Computed values

Task: estimate the r²SCAN+U result for CrLi$_{2}$O$_{3}$ [C2/c].
Answer: mean atomic volume 10 Å3/atom

Task: estimate the r²SCAN+rVV10 result for the (120) surface of P2Cl4 [P-1] (remark: perhaps lowered by a distortion).
Answer: surface energy γ 0.1 J/m2

Q: What does r²SCAN give for AlInZnS$_{4}$ [I$\bar{4}$]?
A: The shear modulus of elasticity is 25 GPa and the Young's modulus E is 63 GPa.

Q: What does r²SCAN give for a Fe$_{3}$Nb$_{4}$(0001) slab [P6/mmm]?
A: The surface energy γ is 2.6 J/m2.

Task: estimate the r²SCAN+rVV10 result for SnK$_{2}$Se$_{3}$ [P2$_{1}$/c].
Answer: formation energy -1.0 eV per atom

Task: estimate the r²SCAN+rVV10 result for α-BaZrP$_{2}$O$_{8}$.
Answer: mean atomic volume 15 Å3/atom

Task: estimate the AFQMC on cohesion (against r²SCAN+rVV10) result for NaCl-type MgSe.
Answer: AFQMC correction to E$_{coh}$ -0.13 eV per atom

Task: estimate the diffusion Monte Carlo on cohesion (with LDA's fixed nodes) result for Al$_{4}$SrO$_{7}$ [C2/c].
Answer: diffusion Monte Carlo cohesive energy 6.31 eV per atom